DFT-r2SCAN predicts that the F_O-V_Hf associate in hafnium silicate [I4_1/amd] (charge -1, C1 symmetry, atom: the defect's F, with 1 Si and 1 Hf as neighbours) has a ∠Si–F–Hf of 97 °.